First-principles data

With vdW-DF3-opt2, we obtain for PdScSi (P-62m) a mean density of states in a window of roughly ±0.2 eV centred on E_F of 0.570 states/eV per atom.
With optPBE-vdW, we obtain for Ti2SiSn (I-4m2) a mean density of states in a window of roughly ±0.2 eV centred on E_F of 0.858 states/eV per atom and an average Fermi velocity of 2.869 10⁵ m/s.
With optB88-vdW, we obtain for Cu4Si (I4/m) (uniaxially strained by +2.25% along [001]) a mean density of states in a window of roughly ±0.2 eV centred on E_F of 0.276 states/eV per atom, an E(ε) − E(0) of 1.867 meV per atom and an axial stress under uniaxial loading (tensile positive) of 2.368 GPa.
With HSE, we obtain for L21 Fe2MnSi (uniaxially strained by +0.75% along [001]) a mean density of states in a window of roughly ±0.2 eV centred on E_F of 0.525 states/eV per atom, a spin polarization around the Fermi energy of -49.31 % and a max. atomic spin moment m_s of 3.496 μB.